DFT results

[HSE06] scandium tin telluride Sc5SnTe5 [No. 12], (100) surface plane, d_slab = 6.1 Å: calculated band gap = 0.00 eV
[HSEsol] intermetallic Sc5In4Ga [No. 123], (110) surface plane, d_slab = 9.0 Å: calculated band gap = 0.00 eV
[r²SCAN+rVV10] intermetallic Pd2NiAu [No. 123], (110) surface plane, d_slab = 7.9 Å: calculated band gap = 0.00 eV
[HISS] intermetallic IrCo3Ni2 [No. 156], (11-20) surface plane, d_slab = 7.7 Å: calculated band gap = 0.00 eV
[HSE06] Al2In3P4As [No. 8]: calculated band gap = 2.02 eV
[PBEsol+DMFT] intermetallic Ti2ZnSn [No. 139]: calculated band gap = 0.00 eV
[HSE06] Ga3NP2 [No. 44], (010) surface plane, d_slab = 16.4 Å: calculated band gap = 1.14 eV
[HSEsol] ZnHg2STe2 [No. 156], (11-20) surface plane, d_slab = 6.5 Å: calculated band gap = 1.70 eV
[HSEsol] intermetallic CaAuAl2 [No. 63], (001) surface plane, d_slab = 10.5 Å: calculated band gap = 0.00 eV
[HISS] francium rubidium lutetium fluoride Fr2RbLuF6 [No. 225], (110) surface plane, d_slab = 10.2 Å: calculated band gap = 7.68 eV
[HLE17] manganese iridium chloride MnIrCl6 [No. 5], two-dimensional (2D) nanosheet, 2-layer slab: calculated band gap = 0.00 eV
[r2SCAN] intermetallic PrAgPb [No. 186] (remark: not the ground state): calculated band gap = 0.00 eV
[HSE06] CaPd4Bi2 [P42/mnm]: calculated band gap = 0.00 eV
[HSE12s] Al2In3PSb4 [No. 160], (11-20) surface plane, d_slab = 8.8 Å: calculated band gap = 1.43 eV
[LC-ωPBE] Cd2Na2AsP [No. 115]: calculated band gap = 4.92 eV
[HSE06] barium strontium hafnium oxide BaSrHf2O6 [No. 6]: calculated band gap = 4.94 eV
[r2SCAN] titanium molybdenum nitride Ti5MoN6 [No. 139]: calculated band gap = 0.00 eV
[r2SCAN] cesium rubidium iron fluoride Cs2RbFeF6 [No. 225], (110) surface plane, d_slab = 6.5 Å: calculated band gap = 2.85 eV
[EV93] cadmium zinc selenide Cd5ZnSe6 [No. 157]: calculated band gap = 1.35 eV
[HISS] diniobium carbide (Nb2C), slab cut parallel to the (010) plane, t ≈ 8 Å, outermost Nb atoms replaced with Zr: calculated band gap = 0.00 eV
[MS0] Co2AgAl4 [R-3m], (11-20) surface, 4.2 Å film: calculated band gap = 0.00 eV
[optB86b-vdW] yttrium silver sulfide YAgS2 [No. 113], (001) surface plane, d_slab = 4.1 Å: calculated band gap = 2.35 eV
[HSE06] gallium titanium oxide Ga2Ti2O7 [No. 14], (010) surface plane, d_slab = 14.7 Å: calculated band gap = 4.87 eV
[HSE06] Ti2Cu3Al [P63/mmc], (10-10) surface, 4.3 Å film: calculated band gap = 0.00 eV
[PBEsol+SOC] intermetallic Co3Cu [No. 123], (110) surface plane, d_slab = 3.5 Å: calculated band gap = 0.00 eV
[HSE06] beryllium iron ruthenium silicide Be4Fe3RuSi4 [No. 44]: calculated band gap = 1.16 eV
[r2SCAN] Cs4Mg2Pb2As3P [Fmm2]: calculated band gap = 0.00 eV
[PBEsol] Ir2Ni3 [R-3m], (10-11) surface, 4.5 Å film: calculated band gap = 0.00 eV
[HSE06] intermetallic SrZn2 [No. 194], (10-10) surface plane, d_slab = 5.0 Å: calculated band gap = 0.00 eV
[r²SCAN+SOC] tantalum molybdenum carbide TaMo2C [No. 194]: calculated band gap = 0.00 eV
[HSE12s] CaMg5P4 [P-3m1], (11-20) surface, 6.3 Å film: calculated band gap = 1.56 eV
[HISS+SOC] zirconium disulfide (ZrS2), slab cut parallel to the (001) plane, ~13 Å thick: calculated band gap = 1.62 eV